Formula & System & Functional & Remark & Energy change on moving the solute from a substitutional site in bulk Cu to the most stable segregation site [eV] \\
\hline
Ru impurity in the (111) Σ7 twist grain boundary of FCC Cu & solute concentration at the boundary of 1 atom/1.16 nm² & DFT (PBEsol) & the same calculation in r2SCAN missed its lab check & 0.02 \\